{"formula": "Si-I", "case": "O–Au defect pair (O_i–Au_Si), charge 0, spin 1/2, about Cs symmetry, nucleus: Si with 4 Si at 2.33 to 2.36 Å, 4.72 Å from the atom with the most spin, mean of 2 alike", "xc": "r2SCAN on HSE06 geometries", "net spin on the atom (in its Voronoi cell) [electrons]": 0.017}
{"formula": "amorphous In-Ga-Zn-O (In:Ga:Zn = 4:2:3)", "case": "Zn atom (bonded to 4 O and 1 H; to 4 O without the defect; 2.01 Å from the defect) at interstitial H (charge -1; as H on metal; nearest metals Zn at 1.6 Å, Zn at 2.0 Å, Ga at 2.5 Å, In at 3.2 Å and In at 3.2 Å)", "xc": "DFT (r2SCAN)", "remark": "such values missed their lab check; a learned potential made the glass; usually not the lowest form at this charge", "quadrupole coupling C_Q of ⁶⁷Zn [MHz]": 11.6, "field-gradient asymmetry η": 0.28}
{"formula": "NaAlSi", "sg": "P4/nmm", "case": "r2SCAN structure", "xc": "HSE06 + Boltzmann transport with a constant mean free path", "remark": "the same calculation in r2SCAN missed its lab check; so anisotropic that a polycrystal's value can lie far from the mean", "apparent carrier density from the size of the mean Hall coefficient at 295 K [×10²² cm⁻³]": 0.0314, "Hall mobility at 295 K per nm of mean free path [cm²/(V s)]": 19.5}
{"formula": "initially clean monoclinic ZrO2(-111) with 1.5 HBr per nm² adsorbed", "case": "1.33 nm² surface cell", "xc": "rev-vdW-DF2//r2SCAN+rVV10", "shift of the vacuum level from the unmodified surface (against the potential deep in the slab) [eV]": 0.27}
{"formula": "bare (110) face of tungsten", "case": "reaction OctPO3H2 → C8H18O3P* + H* (by O-H scission; OctPO3H2 = octylphosphonic acid), 1.48 nm² supercell", "xc": "optB88-vdW//r2SCAN+rVV10", "remark": "r2SCAN+rVV10 missed its lab check on barriers; crowded by its periodic images", "activation barrier (from the adsorbed state) [eV]": 0.24, "transition-state energy (relative to the separated reactants) [eV]": -2.08}
{"formula": "zinc-blende GeSi", "sg": "F-43m", "case": "Ni on Ge's site", "xc": "DD-RSH-CAM", "distance from the Ni atom to its nearest neighbour, Si (charge 0) [Å]": 2.36, "displacement of the Ni atom from the lattice site (charge 0) [Å]": 0.19, "distance from the Ni atom to its nearest neighbour, Si (charge -1) [Å]": 2.34, "displacement of the Ni atom from the lattice site (charge -1) [Å]": 0.16, "distance from the Ni atom to its nearest neighbour, Si (charge -2) [Å]": 2.34, "displacement of the Ni atom from the lattice site (charge -2) [Å]": 0.12}
{"formula": "the reaction Mo(N(CH3)2)4(g) + 0.3429 CH3CH2I(g) + 4/5 H2(g) → Mo(s) + 24/7 HN(CH3)2(g) + 0.3429 CH2CHI(g) + 2/7 C2H6(g) + 4/7 HCN(g)", "xc": "r2SCAN+rVV10//rev-vdW-DF2", "remark": "this method missed its lab check, putting depositions too far uphill", "electronic reaction energy [eV]": -0.09, "reaction free energy with each gas at 1 bar (200 °C) [eV]": -1.96, "reaction free energy with each gas at 1 bar (300 °C) [eV]": -2.36, "reaction free energy with each gas at 1 bar (400 °C) [eV]": -2.75}
{"formula": "CH3NC(CH3)O adsorbed on the Ru (0001) facet", "xc": "r2SCAN+rVV10//rev-vdW-DF2", "remark": "the same calculation in rev-vdW-DF2 missed its lab check", "formation energy (against CH4(g), NH3(g), H2O(g) and H2(g)) [eV]": 1.93}
{"formula": "cubic Y2O3", "sg": "Ia-3", "case": "substitutional Si impurity at the Y site, charge -1, on the Y site with 6 O at 2.25 to 2.33 Å, atom: O with 1 Si at 1.70 Å and 3 Y at 2.40 to 2.47 Å, 1.7 Å from the defect", "xc": "HSE06 ΔSCF on r2SCAN geometries", "remark": "such values missed their lab check", "core-level O 1s binding-energy shift (relative to the perfect crystal) [eV]": 0.71}
{"formula": "Ge (Fd-3m) with As on 1.56% of the Ge sites (6.8×10²⁰ cm⁻³)", "case": "periodic array of neutral dopants, at the undoped r2SCAN lattice, no spin-orbit coupling, conduction band edge taken at L", "xc": "TASK on r2SCAN geometries", "remark": "not checked against measurements", "Fermi level above the conduction band edge (undoped host with as many electrons in rigid bands) [eV]": 0.418, "density of states at the Fermi level (undoped host with as many electrons in rigid bands) [per eV per cm³]": 3e+21}
{"formula": "Zr2Zn", "sg": "I4/mmm", "xc": "optB88-vdW//rev-vdW-DF2", "remark": "not checked against measurements; has imaginary modes", "harmonic free energy of formation at 200 °C [eV/atom]": -0.183, "harmonic free energy of formation at 300 °C [eV/atom]": -0.183, "harmonic free energy of formation at 400 °C [eV/atom]": -0.182}
{"formula": "LaNi2Ge2", "sg": "I4/mmm", "xc": "DFT (r2SCAN)", "lattice constant a [Å]": 4.181, "lattice constant c [Å]": 9.919, "experiment": "a = 4.187, c = 9.918 Å (CeAl2Ga2 type)"}
{"formula": "gaseous IrH(PF3)", "case": "name: hydrido(trifluorophosphine)iridium", "xc": "ωB97X-D3(BJ)", "Ir-H distance [Å]": 1.538, "Ir-P distance [Å]": 2.041, "H-Ir-P angle [degrees]": 85}
{"formula": "RhSi", "sg": "Pnma", "case": "interstitial H diffusion, over-barrier hopping only, fastest axis, only slightly anisotropic, in H2 at 1 bar, treated as a dilute solid solution with no compound precipitating", "xc": "r2SCAN+rVV10 + harmonic transition-state theory on rescaled r2SCAN geometries and vibrations", "remark": "not checked against measurements", "log10 of the permeability in atoms/(m s) (100 °C)": 4.5, "log10 of the permeability in atoms/(m s) (400 °C)": 11.1, "log10 of the permeability in atoms/(m s) (800 °C)": 14.2}
{"formula": "one-electron reduction of [Ru(OH)3(H2O)3]⁺ to [Ru(OH)2(H2O)4]⁺ with uptake of one H⁺ in water", "xc": "LC-ωPBE-D3(BJ)/SMD//B3LYP-D4 with no outer waters", "remark": "the same calculation in ωB97M-V/SMD missed its lab check; the method's mean absolute error on like measurements is 0.44 V", "standard reduction potential vs SHE [V]": 1.03}
{"formula": "initial intermediate in the scission of the Si-N bond of Si(NH2)2F-N(SiH3)2, a molecular model of silicon nitride, by H3PO4(aq)", "case": "3 further explicit waters, etchant at 1 mol/L, associative path; at this point: adduct", "xc": "ωB97M-V/SMD//B3LYP-D4", "Si-N Wiberg bond order (bond to the leaving group)": 0.75, "intrinsic atomic orbital charge on the central Si [e]": 1.81, "intrinsic atomic orbital charge on the leaving N [e]": -1.32, "Si-O Wiberg bond order (new bond)": 0.49}